Formula  Space group  Case  Method  Remark  Result
diamond cubic elemental silicon  -  complex of substitutional Au and substitutional In (AuSi–InSi), charge -1, spin 1/2, about Cs symmetry, nucleus: Si with 4 Si at 2.36 Å, 3.82 Å from the atom with the most spin, mean of 2 alike  DFT-HSE06  the isotropic part lacks core polarization  principal ²⁹Si hyperfine value (smallest in size) -18.7 MHz; principal ²⁹Si hyperfine value (middle in size) -19.4 MHz; principal ²⁹Si hyperfine value (largest in size) -30.8 MHz
NH$_{3}$-mediated hydrolytic Ge–Ge scission of GeH$_{2}$(OH)-GeH$_{3}$, a cluster model for germanium, in water  -  extra explicit waters: 3, etchant: 1 M, mechanism: associative  ωB97M-V/SMD//B3LYP-D4  this method missed its lab check  electronic energy of the reactant complex relative to the separated reactants -32.5 kJ/mol; electronic energy of the first transition state relative to the separated reactants (Ge-O forms and H transfer) 3.0 kJ/mol; electronic energy of the first intermediate relative to the separated reactants (adduct) -1.9 kJ/mol; electronic energy of the second transition state relative to the separated reactants (Ge-Ge breaks) 39.1 kJ/mol; electronic energy of the second intermediate relative to the separated reactants (with the bond broken and a new group on the center) 27.6 kJ/mol; electronic energy of the third transition state relative to the separated reactants (H transfer) 66.1 kJ/mol
ordered Hf$_{0.5}$Zr$_{0.5}$O$_{2}$  No. 7  complex of N on the O site and Y on the Hf site (NO–YHf), polar orthorhombic phase, Hf and Zr in alternate (001) planes, charge +2, at a 3-fold site of O, C1 symmetry, local vibrational mode: the only one  PBEsol at r2SCAN's lattice  its lab check passed, but had no case like this  harmonic wavenumber 938 cm-1
monoclinic HfO2  P21/c  Tc on Hf's site, charge +1, spin 1, about C1 symmetry, nucleus: Tc with 7 O at 1.93 to 2.15 Å, part of the defect and with the most spin  DD-PBE0 on HSE06 geometries  -  net spin on the atom (in its Voronoi cell) 1.596 electrons
hexagonal La2O3  P-3m1  N on O's site next to N on O's site, charge +2, spin 1, on the O site with 6 La at a mean 2.73 Å and the O site with 4 La at a mean 2.39 Å, about Cs symmetry, nucleus: La with 6 O at 2.31 to 2.75 Å and 1 N at 2.70 Å, 2.7 Å from the atom with the most spin  DD-PBE0 on HSE06 geometries  the isotropic part lacks core polarization  isotropic ¹³⁹La hyperfine coupling a 31.3 MHz; axial ¹³⁹La hyperfine coupling b (A∥ = a + 2b) 7.16 MHz
gas-phase reaction Pt(CH$_{3}$)$_{2}$(cod) + SiH$_{2}$I$_{2}$ → Pt(CH$_{3}$)I(cod) + SiH$_{2}$ICH$_{3}$  -  cod: 1,5-cyclooctadiene  PW6B95-D3(BJ)//ωB97X-D3(BJ)  not checked against measurements; part of the path wasn't followed, so the barrier may be higher  transition-state enthalpy at 298 K (relative to the separated reactants, singlet path, step 1 of 2) 69.2 kJ/mol
3C-SiC  F-43m  Ag on Si's site, 3C polytype, charge +1, spin 1, about C3v symmetry, nucleus: C with 3 Si at 1.85 to 1.88 Å and 1 Ag at 2.13 Å, with the most spin, mean of 3 alike  DD-PBE0 on HSE06 geometries  -  isotropic ¹³C hyperfine coupling a 17.0 MHz; axial ¹³C hyperfine coupling b (A∥ = a + 2b) 17.8 MHz; net spin on the atom (in its Voronoi cell) 0.390 electrons
WN  Pm-3m  Sc migration by the interstitial mechanism  RPBE on r2SCAN geometries  not checked against measurements; a structure wasn't relaxed in its final electronic state; a lower path may be missing  migration barrier (in all three dimensions) 6.87 eV; solution energy at the highest saddle (against bulk Sc) 4.74 eV
wurtzite zinc monoxide  No. 186  Fe on the Zn site (FeZn), total magnetization (μB): 5 for q = +1, 4 for q = 0  DFT-HSE06  such barriers missed their lab check, and real ones can be far lower  classical capture barrier from the configuration-coordinate curves (electron capture at charge +1) 0.21 eV; classical capture barrier from the configuration-coordinate curves (hole capture at charge 0) 0.68 eV
Al(CH$_{3}$)$_{3}$I* dissociation to Al(CH$_{3}$)$_{3}$* + I* on the (110) face of Al-terminated D0₂₃ (ZrAl3-type) ZrAl$_{3}$  -  -  rev-vdW-DF2  this method missed its lab check; an adsorbate has partly split; only an estimate, as no saddle converged  activation barrier from the adsorbed reactant 0.13 eV
amorphous Ga2O3  -  Ga atom (bonded to 4 O; to 5 O without the defect; 2.47 Å from the defect) at an O vacancy (charge +2; the missing O was bonded to 4 Ga; nearest metals Ga at 2.1 Å, Ga at 2.2 Å, Ga at 2.3 Å, Ga at 2.5 Å and Ga at 3.4 Å)  DFT-r2SCAN  such values missed their lab check; a learned potential made the glass  quadrupole coupling C_Q of ⁷¹Ga -22.3 MHz; field-gradient asymmetry η 0.07
orthorhombic (Pca2_1) Hf$_{0.5}$Zr$_{0.5}$O$_{2}$(001) ferroelectric capacitor with Ti-terminated TiN(111) electrodes at zero bias  -  8 cation planes thick, ordered alloy, rock-salt TiN strained to fit the film, abrupt single-domain model, polarization counted from cubic fluorite, with Ru in place of the metal of the electrode's first plane at its top interface, at the bottom electrode  PBEsol with a finer k-mesh on r2SCAN+rVV10 geometries  the same calculation in r2SCAN+rVV10 missed its lab check; includes any change in the interface's bonding  change in the electron barrier on polarization switching (pointing away from the electrode minus toward it) 0.67 eV
solid Ti(C18H15As)2Cl4 (C18H15As has SMILES c1ccc([As](c2ccccc2)c2ccccc2)cc1)  -  molecular crystal, sp. gr. P$\bar{1}$, primitive cell with 1 formula unit, fully ordered model (real crystal disordered)  rev-vdW-DF2  this method missed its lab check on differences between like compounds; melting and decomposition are ignored; this method overstates metal-organics' vapor pressures, on average over tenfold; a very soft mode may overstate the entropy and pressure; this functional's sublimation energies depend on the pseudopotentials  log10 of the vapor pressure in Pa (25 °C) -19.8; log10 of the vapor pressure in Pa (300 °C) 0.8; log10 of the vapor pressure in Pa (350 °C) 2.5; log10 of the vapor pressure in Pa (400 °C) 4.0; sublimation temperature at a vapor pressure of 1 Torr 611 K
B on Si's site with added H near the interface of SiO2 on Si(001) (model 3)  -  3.5 Å into the Si from interface 1  DFT-r2SCAN  one site in one model; the same calculation in HSE06 missed its lab check  transition level above valence band of Si (0/-1) 0.68 eV
amorphous oxide of In and Zn in the atomic ratio 5:1  -  In atom (bonded to 6 O; 3.83 Å from the defect) at an O vacancy (charge +2; the missing O was bonded to 2 In and 2 Zn; nearest metals Zn at 2.3 Å, In at 2.4 Å, In at 2.4 Å, Zn at 2.7 Å and In at 3.8 Å)  DFT-r2SCAN  such values missed their lab check, which had only other elements; a learned potential made the glass  quadrupole coupling C_Q of ¹¹⁵In 184 MHz; field-gradient asymmetry η 0.78
(111) face of bare nickel  -  ordered monolayer of the thiol C12H26S (R-SH → RS* + ½ H2, R = dodecyl), 4.81 molecules/nm², 1 per cell  optB88-vdW on rev-vdW-DF2 geometries  this kind of calculation missed its lab check; such changes were mostly too negative; noisy by about 0.05 eV  change in work function on coating -1.54 eV
homogeneous gas reaction in which SiH$_{3}$N(CH$_{3}$)$_{2}$ and SiCl(CH$_{3}$)$_{3}$ swap ligands to yield SiH$_{2}$ClN(CH$_{3}$)$_{2}$ and SiH(CH$_{3}$)$_{3}$  -  -  transition-state theory with Eckart tunneling on ωB97M-V//ωB97X-D3(BJ)  not checked against measurements  log10 of the reaction probability per collision (100 °C, high-pressure limit) -28.5; log10 of the reaction probability per collision (200 °C, high-pressure limit) -23.8; log10 of the reaction probability per collision (300 °C, high-pressure limit) -20.7; log10 of the reaction probability per collision (400 °C, high-pressure limit) -18.5
clean (111) surface of iridium  -  band of the antisymmetric N-C stretch of CH3 bonded to N (mixed with the rock of CH3 bonded to N; the 3rd highest in wavenumber of 3 such; 3 modes per cell) at the reacting site after the step Ti(NMe2)4 → Ti(NMe2)3* + NMe2*, 1.0 nm² supercell  DFT-PBEsol  not checked against measurements; the product may have lower forms  infrared intensity (per cell, field normal to the surface) 0.2 km/mol
six-coordinated surface site of ScF$_{3}$(100)  -  ligand transfer F* + TiCl4 → Cl* + TiFCl3, which hands Cl to a top Sc atom (originally bonded to 6 F), surface unit cell of 1.62 nm²  r2SCAN+rVV10  -  Cl-Sc distance at the transition state (a bond that the reaction forms) 2.69 Å; Ti-F distance at the transition state (a bond that the reaction forms) 1.80 Å; Ti-Cl distance at the transition state (a bond that the reaction breaks) 3.26 Å; F-Sc distance at the transition state (a bond that the reaction breaks) 2.29 Å; lower bound on the transition state's imaginary frequency 26 cm-1
encounter complex in the gas-phase protolytic reaction of WBr5 with CH3SH yielding W(CH3S)Br4 and HBr  -  multiplicity = 2  ωB97X-D3(BJ)  -  W-Br distance (bond that the reaction breaks) 2.46 Å; W-Br Mayer bond order (bond that the reaction breaks) 1.05; H-S distance (bond that the reaction breaks) 1.34 Å; H-S Mayer bond order (bond that the reaction breaks) 0.94; W-S distance (bond that the reaction forms) 2.63 Å; W-S Mayer bond order (bond that the reaction forms) 0.56
amorphous In-Zn oxide (In:Zn = 1:3)  -  Zn atom (bonded to 4 O; 3.83 Å from the defect) at an O vacancy holding one H (charge -1; as H on metal; the missing O was bonded to 3 In and 1 Zn; nearest metals Zn at 1.8 Å, In at 1.9 Å, Zn at 2.0 Å, In at 2.8 Å and In at 3.7 Å)  DFT-r2SCAN  such values missed their lab check; a learned potential made the glass; it may ionize in a larger cell; metals trap two of the electrons, and in HSE06 such forms are almost never as stable as charge +1; includes a lasting rearrangement of the glass  quadrupole coupling C_Q of ⁶⁷Zn -13.0 MHz; field-gradient asymmetry η 0.88
the reaction AlH3(N(CH3)3)* → AlH3* + N(CH3)3* on Al/Sc-terminated Al3Sc(111) precovered with 2.5 Me-amd per nm²  -  2.03 nm² cell, Me-amd: N,N'-dimethylacetamidinate  harmonic transition-state theory on optB88-vdW//rev-vdW-DF2  the same calculation in rev-vdW-DF2 missed its lab check on clean surfaces' barriers; the layer rearranges into a higher form than its reference, and a lower one may exist; only an estimate, as no saddle converged; may be too fast, as any rise to the separated fragments isn't counted  log10 of the reaction probability per collision from the gas (300 °C, if the layer doesn't block it) 0.0
(101)-oriented alpha-cristobalite SiO$_{2}$ with a silanol number of 4.9 OH/nm2 (all single silanols)  -  reaction O-SiMeCl2* + NH3 → O-SiMeCl(NH2)* + HCl (co-reactant's ligand exchange; following O-H* + SiMeCl3 → O-SiMeCl2* + HCl; the grafted Si is bonded to one O of the surface), 1.63 nm² surface cell  transition-state theory on HSE06-D3(BJ)//r2SCAN+rVV10  r2SCAN+rVV10 missed its lab check on barriers; the products lie above the transition state  log10 of the rate constant of crossing the barrier in s⁻¹ (from the adsorbed state, 300 °C) 3.7; log10 of the rate constant of crossing the barrier in s⁻¹ (from the adsorbed state, 400 °C) 4.7
GaF$_{3}$(01$\bar{1}$2) plus one GaF$_{3}$ unit  -  reaction GaI* + F* + HI(g) → GaI2* + HF(g) at the added Ga atom (originally bonded to 6 F), surface unit cell of 2.01 nm²  ωB97M-V//r2SCAN+rVV10  not checked against measurements  reaction energy of the ligand's uptake -0.35 eV
F diffusing along the (10$\bar{1}$1)[1$\bar{2}$10] STGB of hcp Ru  -  -  DFT-r2SCAN  this method missed its lab check  activation energy including any defect formation (along [1-210]) 1.23 eV; activation energy including any defect formation (along [10-1-2]) 2.49 eV; activation energy in the easiest direction minus the bulk's -0.71 eV; activation energy in the easiest direction minus the bulk's, plus the segregation energy -1.44 eV
a-InGaZnO (In:Ga:Zn = 3:1:1)  -  O atom (bonded to 3 In and 1 Zn; 3.16 Å from the defect) at interstitial H (charge +1; as a hydroxyl; nearest metals Zn at 2.4 Å, Zn at 2.4 Å, In at 2.7 Å, In at 2.9 Å and Ga at 3.0 Å)  DFT-r2SCAN  such values missed their lab check; a learned potential made the glass  quadrupole coupling C_Q of ¹⁷O -1.53 MHz; field-gradient asymmetry η 0.42
amorphous In-Ga-Zn oxide (In:Ga:Zn = 5:1:6)  -  O atom (neighbours In at 2.12 Å (which has 5 O), In at 2.15 Å (6 O), In at 2.21 Å (3 O); 3.06 Å from the defect) at an O vacancy with one H 2.1 Å away (charge -1; as H on metal; the missing O was bonded to 2 In and 2 Zn; the metals nearest to the vacant site are In at 1.4 Å, Zn at 2.2 Å, Zn at 2.6 Å, Zn at 2.7 Å and In at 2.7 Å)  DFT-r2SCAN  not checked against measurements; a learned potential made the glass; the structure isn't a minimum in HSE06; it may ionize in a larger cell; metals trap two of the electrons, and in HSE06 such forms are almost never as stable as charge +1; without the cell's charged background, about 0.2 eV higher per unit of positive charge; with the core hole its sign may differ  initial-state O 1s binding-energy shift (relative to its element's mean in the defect-free film) -0.25 eV; initial-state O 1s binding-energy shift (relative to the same atom without the defect) -0.23 eV
bare W(110)  -  band of the scissor of CH2 bonded to C and S (one mode per cell) at the reacting site after the step EtSH → SEt* + H* (EtSH dissociates at a bond to H), 1.1 nm² cell  rev-vdW-DF2  such values missed their lab check in r2SCAN+rVV10; the product may have lower forms  harmonic wavenumber 1402 cm-1
individual Pd atom on an uncovered GaAs(110) substrate  -  -  rev-vdW-DF2  the same calculation in r2SCAN+rVV10 missed its lab check on metal adatoms; it lies within the top layers, so is no ordinary adatom  adsorption energy from the free atom (negative if bound) -3.582 eV
amorphous oxide of In and Ga in the atomic ratio 1:1  -  Ga atom (bonded to 4 O; to 5 O without the defect; 2.22 Å from the defect) at an O vacancy (charge 0; the missing O was bonded to 1 In and 2 Ga; nearest metals Ga at 1.4 Å, In at 1.9 Å, Ga at 2.2 Å, In at 3.6 Å and Ga at 3.7 Å)  HSE06 on r2SCAN geometries  such values missed their lab check; a learned potential made the glass  quadrupole coupling C_Q of ⁷¹Ga -10.4 MHz
bromellite (beryllium monoxide)  -  interstitial Pd (Pd$_{\mathrm{i}}$)  DFT-HSE06  a lower state may be missing; less sure for a partly filled d or f shell; the host's gap may be too narrow; this method missed its lab check  transition level above valence band (+1/0) 4.05 eV; transition level below conduction band (+1/0) 5.51 eV; transition level above valence band (0/-2) 7.37 eV; transition level below conduction band (0/-2) 2.19 eV; transition level above valence band (-2/-4) 9.01 eV; transition level below conduction band (-2/-4) 0.55 eV
Ta on Zr's site in amorphous Zr41Si11N48  -  mean over sites  DFT-r2SCAN  a learned potential made the glass  Bader charge of Ta 2.20 e; Bader volume of Ta 12.2 Å³; magnetic moment of Ta 0 μB; distance from Ta to its nearest atom 1.98 Å